Calculated properties

Compound	Space group	Case	Method	Result
MgTiZn2	P4/mmm	(111) surface, ending in MgTiZn2 over MgTiZn2	r2SCAN	outer atoms move out from slab middle (Ti) -0.20 Å; outer atoms move out from slab middle (Zn) -0.01 Å; outer atoms move out from slab middle (Mg) 0.31 Å
orthorhombic Sr$_{2}$MgN$_{2}$ (strontium magnesium nitride)	Ibam, orthorhombic	(101) surface plane, Sr termination above N	r2SCAN	empty surface states below conduction bottom 0.89 eV; tensile surface stress averaged over directions 0.0 N/m